Computed values

* rock-salt tin selenide in Fm-3m, no. 225: PET-MAD-S 1.6 (machine-learned potential) Hill shear modulus 25.98 GPa, E_Hill 66.52 GPa, C11 118.0 GPa, C12 16.65 GPa, C44 16.04 GPa, νH 0.280; vs observed: SnSe (Pnma): shear modulus 9.7 GPa (ultrasonic pulse echo); SnSe (α, Pnma): Young's modulus 39 GPa, Poisson's ratio 0.22
* Ba2O6RuTi in P4/mmm, no. 123: LDA DOS within ~0.2 eV of EF 0.378 states/eV per atom, largest local spin magnetic moment μ_spin 0.000 μB